Simulation summary

* otherwise H-passivated Si(001)-2×1 surface, reaction AsH2* + H* → AsH* + H2(g) (elimination from an adsorbed fragment; the group's H leaves with the other site's H) at the two atoms of one dimer (Ge-AsH2 and Ge-H), periodic surface cell, 2.36 nm²: r²SCAN+rVV10 (remark: not checked against measurements; a spin crossing wasn't calculated; the path's product lies well above the lowest) reverse activation energy from the adsorbed products 0.06 eV
* CHNH2* → NH2* + CH* on the Al-terminated γ-TiAl (110) surface: rev-vdW-DF2 (remark: not checked against measurements) reaction energy with each species adsorbed separately -1.34 eV
* F–Si(100)(2×1) with one Si–F bond per dimer atom, N atom (bonded to 2 C and Si, and to Si of the surface) of intact adsorbed SiMe3(NMe2), at a coverage of 0.85/nm²: PBEsol ΔSCF on r²SCAN+rVV10 geometries (remark: not checked against measurements) N 1s core-electron binding energy (CEBE) relative to that of N with 2 C and one Si as bonded neighbours in the free Me3SiNMe2 molecule 2.30 eV
* gas-phase dissociative ionization e⁻ + Ru(Me-amd)2(CO)2 → Ru(Me-amd)2(CO)⁺ + CO + 2 e⁻, Me-amd: N,N'-dimethylacetamidinato: PBE0-D3(BJ)//ωB97X-D3(BJ) (remark: not checked against measurements) reaction threshold energy from thermochemistry at 0 K 8.12 eV
* XeF2 on the chlorinated (-111) surface of monoclinic HfO2, carrying 2.3 terminal and 6.9 bridging Cl per nm², molecular adsorbate, areal density 0.76 nm⁻²: r²SCAN+rVV10 (remark: at best metastable, as a reacted form is lower in r2SCAN+rVV10) q_ads (Bader, net) -0.01 e, ΔE_vac on adsorption -0.06 eV
* w-Zn0.67Mg0.33O with 2.08% Sn and 2.08% compensating vacancies on the cation sublattice, zero stress, single Zn30Mg16SnO48 SQS, lowest-energy unconstrained switching path found, 48 f.u. reversed: r²SCAN+rVV10 volume per cation at the transition state 22.71 Å^3, c/a at the transition state 1.351, calculated band gap Eg (at the transition state) 2.1 eV
* CH3CCH* → CH3CC* + H* on Al/Ni-terminated NiAl(110): rev-vdW-DF2 (remark: this method missed its lab check) activation energy (Ea) relative to the adsorbed reactant state 1.33 eV, energy of the activated complex relative to the reactant in the gas phase -0.67 eV
* clean Ge(001)-2×1 with −3.0% in-plane biaxial strain, reaction AsH3(g) → AsH2* + H* (dissociative adsorption) at the two atoms of one dimer (bare Ge and bare Ge), periodic surface cell, 2.41 nm²: transition-state theory on r²SCAN+rVV10 (remark: this method missed its lab check on barriers) decadic logarithm of the rate per available site in 1/s, from the gas phase over the barrier, at 1 Torr and 300 °C 2.7, decadic logarithm of the rate per available site in 1/s, from the gas phase over the barrier, at 1 Torr and 400 °C 2.7, decadic logarithm of the rate per available site in 1/s, from the gas phase over the barrier, at 1 Torr and 500 °C 2.6, log₁₀ of the first-order rate constant for reaction from the adsorbed state, in s⁻¹, at 300 °C 6.4, log₁₀ of the first-order rate constant for reaction from the adsorbed state, in s⁻¹, at 400 °C 7.3, log₁₀ of the first-order rate constant for reaction from the adsorbed state, in s⁻¹, at 500 °C 7.9
* Cu2O(100) with 5.6 bridging OH per nm² (a model of copper's native oxide), carrying the product of O-H* + RuO4 → O-RuO3(OH)*, H2 adsorbed, simulation cell cross-section 1.43 nm²: rev-vdW-DF2//r²SCAN+rVV10 (remark: not checked against measurements; the precursor's own reaction is doubtful) adsorption energy of the intact molecule, negative when bound -0.08 eV
* gas-phase dissociative electron attachment e⁻ + AlMeI2 → AlI2⁻ + CH3: B2GP-PLYP-D3(BJ)//ωB97X-D3(BJ) (remark: not checked against measurements) reaction threshold energy from thermochemistry at 0 K 0.77 eV
* CO2 adsorbed on amorphous InGaZnO4 with 6.9 OH per nm², coverage 0.86 per nm², intact: r²SCAN+rVV10 (remark: one small patch, and a learned potential made the glass; the surface is metastable, as it has a lower form; at best metastable, as a reacted form is lower in r2SCAN+rVV10; a bond of the surface opens) substrate deformation energy E_def,sub 2.21 eV, molecular deformation energy on adsorption 2.88 eV, ΔE_int of the deformed adsorbate and slab -5.95 eV, ΔEc,nl on adsorption (nonlocal dispersion term) -0.23 eV, ΔZPVE upon adsorption 0.07 eV, highest-frequency harmonic mode of the adsorbate 1718 cm^-1
* gaseous AlOCl2, name: dichlorooxoaluminium: r²SCAN-D4//ωB97X-D3(BJ) (remark: not checked against measurements) vertical ionization potential 11.32 eV, ionization energy (adiabatic, cation rearranged) 10.32 eV, vertical electron affinity (VEA) 3.01 eV, adiabatic electron affinity Eea 3.50 eV, vertical detachment energy of the anion 3.97 eV
* 4H-SiC in No. 186, O interstitial neighboring B substituting for C, 4H phase, q = +1, C lattice site with 4 C–Si distances of 1.89 Å: r²SCAN (remark: such values missed their lab check) initial-state C 1s core-level binding energy shift relative to the pristine crystal, averaged over 3 atoms at 3.0 Å from the defect center (lower value of 2 inequivalent site types at that distance) 0.37 eV, average initial-state C 1s core-level shift (CLS, binding-energy scale) from pristine bulk for 2 atoms in the shell 3.0 Å from the defect center, higher in value of the shell's 2 environments 0.92 eV, initial-state C 1s BE shift vs. pristine bulk (one atom at 3.1 Å from the defect center, lower-valued of 2 distinct environments there) 0.38 eV, initial-state chemical shift of the carbon 1s binding energy, referenced to the perfect lattice, for the atom with the higher value of 2 distinct kinds lying 3.1 Å from the centre of the defect 0.48 eV, initial-state C 1s core-level shift (CLS) in binding energy vs. pristine bulk, mean over 4 atoms 3.3 Å from the defect centre 0.33 eV, C 1s initial-state CLS (binding-energy scale, perfect-crystal reference) of one atom at a distance of 4.9 Å from the defect centre 0.47 eV
* wurtzite-structure GaN containing 16.7 at.% calcium and 16.7 at.% zirconium relative to total cations, no applied stress, one SQS realization with cell contents Ga32Ca8Zr8N48: r²SCAN (remark: not checked against measurements) open-circuit longitudinal sound velocity along the c axis 6.61 km s⁻¹
* gas-phase reaction [Al(vinyl)Cl2]2 → 2 Al(vinyl)Cl2: CCSD(T)//PBE0-D3(BJ) (remark: not checked against measurements) enthalpy change of dissociation at 298 K 118.6 kJ mol⁻¹
* P1 Ta1 in No. 109, free-standing [100] nanowire (d = 1.2 nm), periodic Ta12P12 cell of 24 atoms, competing spin-polarized solution, site moments reaching 0.4 μ_B and adding up to 0.17 μ_B per cell: r²SCAN (remark: magnetic here, unlike the bulk, perhaps spuriously; functionals differ widely on its moments; not relaxed again in its lowest spin state) energy per 24-atom cell relative to the spin state with moments of up to 0.63 μB summing to 0.4 μB 0.028 eV
* Cu/Ta(2 ML)/W(110) (single adatom, pseudomorphic film): r²SCAN+rVV10 (remark: the added element's arrangement is assumed) nearest Ta neighbor distance at the minimum-energy binding site 2.56 Å, elevation above the unadsorbed surface's outermost atom at the energetically lowest site 1.96 Å, Bader charge at the most stable site -0.40 e, adatom spin moment magnitude (Hirshfeld) at the preferred adsorption site 0.00 μ_B
* sp²-bonded amorphous BN, one Cl2 molecule, site of lowest insertion energy in one supercell, nearest atom of the unperturbed glass 2.63 Å from its center, tightest contact Cl–N 2.25 Å, thermal motion neglected: r²SCAN+rVV10 (remark: the glass is a bond-switching model; for the intact gas, which may also react with the glass) highest harmonic normal-mode frequency of the gas species with the glass network fixed 370 cm^-1, 2nd highest guest harmonic frequency in the frozen-host approximation 230 cm^-1, rigid-host harmonic frequency ω of guest mode 3 (in descending order of frequency) 190 cm^-1, harmonic vibrational frequency of the guest's 4th highest mode with the glass atoms frozen 160 cm^-1, harmonic vibrational frequency of the guest's 5th highest mode with the glass atoms frozen 150 cm^-1, harmonic vibrational frequency of the guest's 6th highest mode with the glass atoms frozen 100 cm^-1
* neutral He atom interacting with a neutral O atom in vacuum, lowest-energy state found, zero impact parameter, as a function of c.m. collision energy: scalar-relativistic Hartree-Fock (remark: not checked against measurements) internuclear separation at closest approach for E = 1000 eV 0.1228 Å, internuclear separation at closest approach for E = 3000 eV 0.0556 Å
* thiophene adsorbed on α-cristobalite SiO2(101) with 2.4 OSiMe3 and 2.4 OH per nm², molecular adsorbate, areal density 0.61 nm⁻²: r²SCAN+rVV10 (remark: not checked against measurements; one of several forms of this termination) adsorption energy (negative if bound) -0.51 eV
* beta-Si3N4, B substituting for Si, N_defect = 1e20 cm^-3, charge state -1, free-carrier scattering omitted: PBEsol (partly with r²SCAN force constants) + T-matrix and Boltzmann transport (remark: the same calculation in r2SCAN missed its lab check on dopants that give free carriers; the defect's scattering is probably a little low; this method makes the pure crystal's conductivity far too high) lattice thermal conductivity perpendicular to the c axis at 300 K 98.0 W/mK, κL ∥ c at 300 K 214 W/mK
* a-InGaZnO (In:Ga:Zn = 2:1:2), Zn atom (neighbours O at 1.90, 1.90 and 1.90 Å; H at 1.82 Å; nearest metal Zn at 3.02 Å; 1.82 Å from the defect) at interstitial H (charge 0; as H on metal; nearest metals Zn at 1.7 Å, Zn at 1.8 Å, In at 2.9 Å, In at 3.3 Å and In at 3.5 Å): HSE06 on r²SCAN geometries (remark: a learned potential made the glass; the structure isn't a minimum in HSE06; the isotropic part lacks core polarization; this form is never the stable one in HSE06) ⁶⁷Zn isotropic hf coupling -24.1 MHz, principal ⁶⁷Zn HFCC (smallest in magnitude) -9.4 MHz, intermediate-magnitude principal component of the zinc-67 hyperfine interaction -30.0 MHz, ⁶⁷Zn hyperfine tensor eigenvalue of greatest magnitude -32.9 MHz
* amorphous gallium-zinc oxide (1:1 Ga:Zn), O atom (bonded to 1 Ga and 2 Zn; to 1 Ga and 3 Zn without the defect; 2.76 Å from the defect) at interstitial H (charge -1; as a hydroxyl; nearest metals Ga at 2.5 Å, Ga at 2.5 Å, Zn at 2.5 Å, Zn at 2.6 Å and Zn at 2.8 Å): r²SCAN (remark: not checked against measurements; a learned potential made the glass; metals trap two of the electrons, and in HSE06 such forms are almost never as stable as charge +1; without the cell's charged background, about 0.2 eV higher per unit of positive charge; with the core hole its sign may differ) initial-state O 1s core-level binding energy shift relative to the O average in the defect-free film -0.62 eV, initial-state contribution to the O 1s binding energy shift, referenced to the same atom with no defect present -0.48 eV
* (001)-oriented SnF4 surface, reaction Sn(PMe3)* + PMe3(g) → Sn(PMe3)2* at a top Sn atom (originally bonded to 6 F), 1.65 nm^2 surface supercell: ωB97M-V//r²SCAN+rVV10 (remark: not checked against measurements; a state may be metastable) reaction energy ΔE for taking up the ligand 0.30 eV
* gaseous Ga2(C8H18As)2(Et)4 in the saturated vapor over solid Ga2(C8H18As)2(Et)4 (C8H18As has SMILES CC(C)(C)[As-]C(C)(C)C), molecular solid, space group: P2/c, formula units per primitive cell: 2, packing: hypothetical, from the In analog: r²SCAN+rVV10//rev-vdW-DF2 (remark: the same calculation in rev-vdW-DF2 missed its lab check on differences between like compounds; melting and decomposition are ignored) gas-phase mole fraction at the 1 Torr saturation temperature 0.78
* gaseous AlCl2(NEtMe)⁻, doublet, anion of: dichloro(ethylmethylamido)aluminium: ωB97X-D3(BJ) ZPE 3.073 eV
* Lu2 Ni3 Si5 in No. 72, r2SCAN-relaxed structure, c < a < b: LAK areal ballistic conductance for transport normal to the (111) plane 0.343 ×10¹⁵ S/m²
* neutral Cl atom interacting with a neutral Fe atom in vacuum, lowest-energy state found, zero impact parameter, as a function of c.m. collision energy: scalar-relativistic LDA (remark: not checked against measurements) internuclear separation at closest approach for E = 1000 eV 0.4737 Å, internuclear separation at closest approach for E = 3000 eV 0.3178 Å
* amorphous SiBCN with 8% H (modelled as Si28B24N54C8H10), reaction Si-N + H2 → Si-H + H-N of one molecule with one Si-N bond, at one 1.75 Å bond picked as typical, with the attacked Si bonded to 4 N, and the leaving N to 1 B and 2 Si at angles of 109° and 129° to the bond: r²SCAN+rVV10 (remark: this method missed its lab check on reaction energies; the glass is a bond-switching model; other bonds change too; this glass's gap and easiest reactions may be those of defects; the attacked bond doesn't fully break) ΔG_rxn (25 °C, each gas at 1 bar) 2.64 eV, ΔG_rxn (400 °C, each gas at 1 bar) 3.17 eV, ΔG_rxn (900 °C, each gas at 1 bar) 3.90 eV
* amorphous gallium-zinc oxide (5:1 Ga:Zn), O atom (bonded to 2 Ga and 1 Zn; 2.46 Å from the defect) at interstitial H (charge -1; as H on metal; nearest metals Ga at 1.7 Å, Ga at 2.0 Å, Ga at 2.5 Å, Zn at 2.9 Å and Ga at 3.1 Å): HSE06 on r²SCAN geometries (remark: such values missed their lab check; a learned potential made the glass; usually not the lowest form at this charge) nuclear quadrupole coupling constant C_Q of ¹⁷O 6.00 MHz
* gas-phase reaction Cu(iPr-amd) → Cu + iPr-amd, iPr-amd: N,N'-diisopropylacetamidinato: PBE0-D3(BJ) d_min(Cu-N) to the leaving ligand in the reactant 1.995 Å, maximum Cu-N distance to the leaving ligand in the reactant 2.003 Å, Σ(Wiberg-Mayer bond orders) to the leaving ligand 0.69, sum of Bader atomic charges over the leaving ligand in the reactant -0.56 e, vertical electronic dissociation energy (unrelaxed fragments) 280 kJ mol⁻¹
* reaction Ru(tmm)(CO)3* → Ru(CH2C(CH)CH2)(CO)3* + H* on Ru(0001) precovered with 5.0 O per nm², 1.59 nm² cell, tmm: trimethylenemethane: harmonic transition-state theory on optB88-vdW//rev-vdW-DF2 (remark: the same calculation in rev-vdW-DF2 missed its lab check on clean surfaces' barriers; may be too fast, as any rise to the separated fragments isn't counted) log10(kf/s⁻¹) at 200 °C 10.2, log10(kf/s⁻¹) at 300 °C 10.7, log10(kf/s⁻¹) at 400 °C 11.1, log10 γ (reaction probability per gas-phase collision with the surface, no blocking by the layer, 300 °C) 0.0